Within HSE06 ΔSCF on r2SCAN+rVV10 geometries, a Hf atom (in a molecule with no bond to the surface; bonded to O and 11 C) of intact adsorbed Hf(MeCp)2Me(OMe) on hydroxylated α-Al₂O₃(0001) surface with 15.3 bridging OH groups per nm² (coverage 0.73 per nm²) (remark: not checked against measurements; less sure for a transition metal in a compound) is found to have a core-level Hf 4f7/2 binding-energy shift (relative to Hf bonded to O and 11 C in gaseous Hf(MeCp)2Me(OMe)) of -0.63 eV.
Within PBEsol on HSE06 geometries, the (S_O + F_O) complex in monoclinic hafnium oxide (charge 0, spin 1/2, on the O site with 3 Hf at a mean 2.08 Å and the O site with 3 Hf at a mean 2.08 Å, about C1 symmetry, nucleus: Hf with 7 O at 2.05 to 2.26 Å, 3.17 Å from the atom with the most spin) (remark: hardly checked against measurements for such a metal; this charge is never the stable one; the orbital term is left out, and may be large; the isotropic part lacks core polarization) is found to have a ¹⁷⁷Hf isotropic hyperfine parameter a_iso of -10.5 MHz and a ¹⁷⁷Hf dipolar HFC A_dip (A∥ = A_iso + 2A_dip) of 4.70 MHz.
Within DD-PBE0 on HSE06 geometries, the (V_O + Mg_Hf) complex in HfZrO₄ (HZO) in Pc, No. 7 (polar orthorhombic phase, Hf and Zr in alternate (001) planes, charge -1, spin 1/2, on the O site with 2 Hf and 1 Zr at a mean 2.11 Å, about C1 symmetry, nucleus: Zr with 7 O at 2.04 to 2.28 Å, 3.54 Å from the atom with the most spin) (remark: the isotropic part is numerically unsure by about 3 MHz; the isotropic part lacks core polarization) is found to have a ⁹¹Zr Fermi contact term A_iso of -13.3 MHz.
an MFM capacitor at V = 0 (film: Pca21 Hf₀.₅Zr₀.₅O₂ (001), both electrodes: Mo (110)) (8 cation planes thick, ordered alloy, bcc Mo strained to fit the film, abrupt single-domain model, polarization counted from cubic fluorite, polarized from bottom to top, with one added H atom between cation planes 7 and 8 from the bottom, one per 79 Å², neutral cell, planes counted from the interface that the polarization points away from) was studied in r2SCAN+rVV10 (remark: not checked against measurements), where its defect-induced band shift in cation layer 1 with respect to the Fermi level equals 0.05 eV, its defect-induced band shift in cation layer 2 with respect to the Fermi level equals 0.12 eV, its defect-induced band shift in cation layer 3 with respect to the Fermi level equals 0.19 eV, its defect-induced band shift in cation layer 4 with respect to the Fermi level equals 0.25 eV, its defect-induced band shift in cation layer 5 with respect to the Fermi level equals 0.30 eV and its defect-induced band shift in cation layer 6 with respect to the Fermi level equals 0.32 eV.
Substitutional Ge on the C site at the 30° Shockley partial dislocation in C (carbon) in Fd-3m, No. 227 (Burgers vector 1/6⟨112⟩, line along ⟨110⟩, glide plane (111), core structure: glide set, with its core atoms paired along the line, one defect per 10.1 Å of line) was studied in HSE06 on r2SCAN geometries (remark: the same calculation in r2SCAN missed its lab check in Si), where its segregation energy to the dislocation for charge state 0, sign chosen so that positive means attraction equals 2.14 eV.
Within r2SCAN+rVV10, one Cr atom adsorbed on 2% biaxially tensile-strained free-standing pristine monolayer 1H-MoS₂ (where it lands) is found to have a Q_B(Cr) of 0.96 e, a nearest-neighbor Cr–S distance of 2.37 angstrom and a nearest-neighbor Cr–Mo distance of 2.89 angstrom.
The (Mg_Si + Ga_Si) complex in alpha-quartz silica in P3₂21, No. 154 (charge 0, spin 1/2, about C1 symmetry, nucleus: Si with 4 O at 1.60 to 1.62 Å, 3.58 Å from the atom with the most spin) was studied in PBEsol on HSE06 geometries (remark: the isotropic part lacks core polarization), where its Si-29 contact hyperfine constant equals 0.39 MHz and its silicon-29 dipolar hyperfine coupling constant (A∥ − A_iso)/2 equals -0.29 MHz.
Within harmonic transition-state theory on RPBE//rev-vdW-DF2, the reaction RuCp2* → Ru(cyclo[CCHCHCHCH])(Cp)* + H* on Ru(0001) precovered with 7.5 CO per nm² (1.59 nm² cell) (remark: any barrier to entering the layer is left out; may be too fast, as any rise to the separated fragments isn't counted) is found to have a log10 of the probability of reaction per impinging gas molecule at 300 °C, provided the layer does not block it of -17.8.
Within HSE06-D3(BJ)//r2SCAN+rVV10, the etch step (*Ge)GeF3 + H2O(g) → *GeH + GeF3(OH)(g) (H2O breaking the last Ge-Ge back bond; once the site has reacted with 2 F2) on F/Ge(110) at a coverage of one F on every top-layer Ge atom (1.36 nm² cell) (remark: not checked against measurements; may include the relief of strain in an etched pit; other bonds change too) is found to have an energy of the separated products relative to the separated reactants of -0.14 eV, an adsorbed product complex energy with respect to the isolated reactants of -0.66 eV and an E_des of the gaseous product of 0.52 eV.
Within r2SCAN meta-GGA, an O atom (bonded to 1 In and 2 Zn; to 1 In and 3 Zn without the defect; 2.84 Å from the defect) at interstitial H (charge -1; as H on metal; nearest metals Zn at 1.6 Å, Zn at 1.7 Å, In at 3.0 Å, Zn at 3.0 Å and In at 3.1 Å) in a-In-Zn-O (cation ratio In:Zn = 1:3) (remark: not checked against measurements; a learned potential made the glass; the structure isn't a minimum in HSE06; usually not the lowest form at this charge; without the cell's charged background, about 0.2 eV higher per unit of positive charge; with the core hole its sign may differ) is found to have an O 1s binding energy shift in the initial-state approximation, relative to the O mean in the pristine film of -0.05 eV and an O 1s binding energy shift in the initial-state approximation, relative to the same atom without the defect of -0.34 eV.
Within transition-state theory on r2SCAN+rVV10, a single adatom of Co on Ta(110) with one quarter of its top-layer sites taken by Sb (remark: not checked against measurements; the adatom is metastable, as it's lower once it enters or rearranges the surface; the adatom is partly embedded, or the surface buckles under it; functionals disagree on its spin; the added element's arrangement is assumed; the prefactor is assumed, and may be tenfold off) is found to have a surface exchange rate per path for the adatom at 25 °C of 2.2e+06 s⁻¹, a surface exchange rate per path for the adatom at 100 °C of 4.2e+07 s⁻¹, a surface exchange rate per path for the adatom at 250 °C of 1.2e+09 s⁻¹ and a surface exchange rate per path for the adatom at 400 °C of 7.4e+09 s⁻¹.
Within DFT (PBEsol), an ordered alloy with Zn substituting for 1 of 16 Mo atoms in Mo (molybdenum) in Im-3m, No. 229 (neutral Mo15Zn cell of symmetry Pm-3m, in tension along [100], other stresses relaxed) is found to have a Cauchy stress at 1% tensile strain of 3.23 GPa, a Cauchy stress at 2.5% tensile strain of 7.74 GPa, a Cauchy stress at 5% tensile strain of 14.3 GPa, a Cauchy stress at 7.5% tensile strain of 19.6 GPa, a Cauchy stress at 10% tensile strain of 23.3 GPa and a Cauchy stress at 12.5% tensile strain of 24.3 GPa.
Within r2SCAN meta-GGA, an O atom (bonded to 3 In and 1 Zn; 3.47 Å from the defect) at an O vacancy (charge +2; the missing O was bonded to 3 In and 1 Zn; nearest metals In at 2.0 Å, Zn at 2.2 Å, In at 2.4 Å, In at 2.5 Å and In at 3.5 Å) in a-In-Zn-O (cation ratio In:Zn = 1:1) (remark: not checked against measurements; a learned potential made the glass; without the cell's charged background, about 0.2 eV higher per unit of positive charge; with the core hole its sign may differ) is found to have an O 1s binding energy shift in the initial-state approximation, relative to the O mean in the pristine film of 0.69 eV and an O 1s binding energy shift in the initial-state approximation, relative to the same atom without the defect of -0.13 eV.
Zn-on-Si substitutional defect near the amorphous SiO₂/amorphous InGaZnO₄ heterointerface (5.7 Å into the amorphous SiO2 from interface 2, at a site bonded to 4 O, Fermi level at the VBM of amorphous InGaZnO4, against hcp Zn and Si) was studied in HSE06 hybrid DFT (remark: one site in one model; includes a wider rearrangement of the stack; a hybrid's energy for a metal is a doubtful reference; not checked against measurements), where its defect formation energy E_f for q = -2 equals 12.92 eV.
Within RPBE//r2SCAN+rVV10, the reaction N-H* + Sb(NMe2)3 → N-Sb(NMe2)2* + HNMe2 (first ligand exchange) on β-phase Si₃N₄(0001) with surface group densities of 6.0 nm⁻² (NH₂) and 6.0 nm⁻² (NH) (1.50 nm² cell) (remark: not checked against measurements) is found to have an energy of adsorption before reaction, with negative values for bound states of 0.57 eV, an overall reaction energy, from separated reactants to separated products of 0.22 eV, a reaction energy for the lowest-energy site found, between separated reactants and separated products of 0.13 eV and a product-complex energy relative to the separated reactants (products adsorbed, not yet desorbed) of 1.34 eV.
neutral Cd–S bond hydrolysis in Cd(OH)(H₂O)₂–SH (CdS cluster model) in water (3 further explicit waters, in pure water, hydrolysis) was studied in r2SCAN-D4/SMD//B3LYP-D4 (remark: this method missed its lab check; includes the metal's uptake of water; the metal may hold too few waters), where its Gibbs energy change ΔG for forming the prereaction complex from the separated reactants at 25 °C equals -15.4 kJ mol⁻¹, its free energy barrier to Cd–S bond breaking measured from the isolated reactants at 25 °C equals 46.9 kJ mol⁻¹ and its ΔG of the product complex vs. separated reactants (25 °C) equals 46.2 kJ mol⁻¹.
Within DD-r2SCAN, N_O in bixbyite indium oxide in Ia-3, No. 206 (net spin 0 μB at charge +5 and 1 μB at charge +4) (remark: it has rearranged away from the named sites; an unsure charge correction; the same atoms are lower as another defect) is found to have a configuration coordinate displacement ΔQ for the +5/+4 transition of 3.64 amu^½ Å and a ΔR_max between charge states +5 and +4 of 0.27 angstrom.
Al on Ga's site next to Zn on Ga's site in wurtzite GaN in P63mc (charge 0, spin 1/2, about C1 symmetry, nucleus: Al with 4 N at 1.86 to 1.91 Å, part of the defect, 3.83 Å from the atom with the most spin) was studied in HSE06 hybrid DFT, where its ²⁷Al quadrupolar coupling constant equals -2.67 MHz, its asymmetry parameter of the electric-field-gradient (EFG) tensor equals 0.61 and its local spin population from Voronoi analysis equals -0.001 electrons.
The recoil ejection of GeH from the surface of Si₀.₅Ge₀.₅(100) with Si–Ge dimers carrying OH on the Si and H on the Ge, the Si end alternating from side to side along the row (kick along the outward normal to the group GeH as a whole, which has 3 Ge-Si bonds to the surface and whose Ge lies 2.14 Å below the highest atom, 1.22 nm² cell at 0 K) was studied in r2SCAN meta-GGA (remark: not checked against measurements), where its rigid separation energy of neutral GeH from the surface (no atoms relaxed) equals 6.26 eV.
Within RPBE//rev-vdW-DF2, the Hf(NH₂)Cl*-to-Hf(HCl)(NH)* step over the Hf/N-terminated HfN(100) facet is found to have an activation barrier relative to the adsorbed reactant of 3.44 eV.
Within r2SCAN meta-GGA, O_Si in Si (silicon) (net spin 1 μB at charge +1 and 0 μB at charge 0) (remark: it has rearranged away from the named sites; a lower electronic state was found; one charge would lose its carrier to a band; such values missed their lab check) is found to have an effective phonon energy at charge +1, +1/0 configuration coordinate of 16 meV, a structural relaxation energy of the q = 0 state from the atomic positions of the q = +1 state of 0.24 eV, a mean number of phonons emitted (Huang–Rhys factor) on relaxing in charge state 0 from the charge +1 geometry of 22, an effective phonon energy at charge 0, +1/0 configuration coordinate of 11 meV and a photoluminescence linewidth at 0 K for recombination of a conduction-band electron with the defect in charge state +1 of 0.09 eV.
Within RPBE on r2SCAN geometries, Ta_Ru substitutional defect in amorphous Ru₅₀Ta₅₀ (mean over sites) (remark: the same calculation in r2SCAN missed its lab check; a learned potential made the glass; only 1 site gave a value; sites were chosen for an easy hop of the host's atom) is found to have a vacancy-mechanism activation energy referenced to Ru self-diffusion, ΔE_m − E_b with E_b positive for attraction of -0.27 eV.
An O atom (bonded to 1 In and 3 Zn; 2.96 Å from the defect) at interstitial H (charge -1; as H on metal; nearest metals Zn at 1.7 Å, In at 2.0 Å, Zn at 2.8 Å, In at 3.3 Å and Zn at 3.4 Å) in amorphous oxide with a metal composition of In:Ga:Zn = 1:1:4 was studied in r2SCAN meta-GGA (remark: not checked against measurements; a learned potential made the glass; usually not the lowest form at this charge; without the cell's charged background, about 0.2 eV higher per unit of positive charge; with the core hole its sign may differ), where its O 1s binding energy shift in the initial-state approximation, relative to the O mean in the pristine film equals -0.02 eV and its O 1s binding energy shift in the initial-state approximation, relative to the same atom without the defect equals -0.22 eV.
the reaction Mo((CH3)3CN)2(N(CH3)2)2* → Mo((CH3)3CN)2(CH3NCH2)(N(CH3)2)* + H* on Si-terminated tetragonal MoSi2(112) precovered with 4.8 CH3 per nm² (1.65 nm² cell) was studied in r2SCAN+rVV10//rev-vdW-DF2 (remark: the same calculation in rev-vdW-DF2 missed its lab check on clean surfaces' barriers; the barrier may be too high, as the path starts above the reactants' lowest state; the surface itself rearranges; the layer rearranges into a higher form than its reference, and a lower one may exist; it binds differently on the clean surface), where its ΔE_TS relative to the clean surface (gas-phase reference for both) equals 3.31 eV.
Dissolved Re in IrO2 in P42/mnm (rich limits set by the pure elements or spontaneous vacancies, ignoring other compounds) was studied in r2SCAN meta-GGA (remark: this method missed its lab check; this route is in doubt), where its equilibrium E_a for Ir-vacancy-assisted diffusion from the ground-state site, Ir-rich equals 8.16 eV and its equilibrium activation energy for diffusion by the Ir vacancy mechanism, relative to its most stable site (O-rich limit) equals 5.30 eV.
Within optB88-vdW//rev-vdW-DF2, the reaction Al(C2H5)2(Cp)* → Al(C2H5)(Cp)* + C2H5* on Al/Cu-terminated θ-CuAl2(101) (remark: this method puts whole depositions too far uphill) is found to have a ΔE_r (each adsorbed species calculated separately) of -0.08 eV.
Within LAK on r2SCAN geometries, an In atom (bonded to 6 O; 3.76 Å from the defect) at interstitial H (charge -1; as a hydroxyl; nearest metals In at 2.4 Å, Ga at 2.5 Å, In at 2.8 Å, In at 2.8 Å and In at 3.2 Å) in amorphous In-Ga-Zn oxide (In:Ga:Zn = 2:1:1) (remark: such values missed their lab check, which had only other elements; a learned potential made the glass; it may ionize in a larger cell; metals trap two of the electrons, and in HSE06 such forms are almost never as stable as charge +1; includes a lasting rearrangement of the glass) is found to have a ¹¹⁵In NQCC (C_Q) of -199 MHz.
Cl on C's site next to vanadium (V, which isn't a vacancy) on Si's site in 4H-SiC in P63mc (4H polytype, charge +1, spin 3/2, on the quasi-cubic site of C and the quasi-cubic site of Si, about Cs symmetry, nucleus: C with 4 Si at 1.87 to 1.89 Å, 5.9 Å from the atom with the most spin) was studied in r2SCAN on HSE06 geometries (remark: in a test radical the isotropic part was over 25% off the all-electron value), where its isotropic ¹³C hyperfine coupling constant equals 10.9 MHz and its ¹³C anisotropic hyperfine parameter b (A∥ = a + 2b) equals 0.50 MHz.
Within HISS + transition-state theory with a kT/h prefactor, vacant O site near the junction of HfSiO₄ with the (001) surface of Si (7.1 Å into the amorphous HfSiO4 from interface 1, the upper (001) face of Si against HfSiO4, total charge 0, reaction: the O vacancy + H2 → 2 H on its cations) (remark: one path at one site in one model; not checked against measurements) is found to have a log10 k_f (k_f in s⁻¹, ZPE-corrected) at 125 °C of 4.5, a log10 k_f (k_f in s⁻¹, ZPE-corrected) at 400 °C of 8.1, a log10 k_r (s⁻¹, ZPE-corrected, T = 125 °C) of -4.1 and a log10 k_r (s⁻¹, ZPE-corrected, T = 400 °C) of 3.1.
Within r2SCAN+rVV10, perovskite BaTiO₃ with 1 Bi_Ba and 1 Li_Ba substitutions in 8 formula units (lowest arrangement found, stress-free, space group P4mm, pseudocubic axes a ≤ b ≤ c) (remark: not checked against measurements; the cell is polar, so this may be a frozen ferroelectric's response; includes local shifts around the defects) is found to have an ionic polarization calculated from formal charges of 41.8 μC cm⁻².
Within TASK on r2SCAN geometries, heavily doped GaSb (F-43m) with 1.56% substitution of Ga by Zn ([Zn] = 2.7×10²⁰ cm⁻³) (periodic array of neutral dopants, at the undoped r2SCAN+rVV10 lattice, no spin-orbit coupling) (remark: not checked against measurements) is found to have a band velocity at the Fermi surface normalized to the undoped band's (corrected for the dopant array's band folding) of 0.99, a spectral weight retained by the unfolded band at E_F of 98 %, a relative Zn weight in the band's Fermi-surface states of 0.8 % and a pre-doping band weight on the replaced atom at E_F of 0.3 %.
Within rev-vdW-DF2, the reaction Ti(N(CH3)2)3(Cp)* → Ti(CH3NCH2)(N(CH3)2)2(Cp)* + H* on Si-terminated C54-TiSi2(111) precovered with 4.4 I per nm² (1.82 nm² cell) (remark: this method missed its lab check on clean surfaces' barriers) is found to have an activation barrier relative to the adsorbed reactant of 0.69 eV and an E_TS relative to the gas-phase reactant of 0.11 eV.